DFT results

rock-salt magnesia, sodium–sodium defect pair (Na_Mg–Na_Mg), charge 0, spin 1, about D2h symmetry, nucleus: Mg with 6 O at 2.07 to 2.19 Å, 2.19 Å from the atom with the most spin, mean of 4 alike
functional: PBEsol on HSE06 geometries
remark: HSE06, which gave the structure, may spread the hole too far; not a gapped ground state in this method; the isotropic part lacks core polarization
isotropic ²⁵Mg hyperfine coupling a: 1.02 MHz
axial ²⁵Mg hyperfine coupling b (A∥ = a + 2b): -0.07 MHz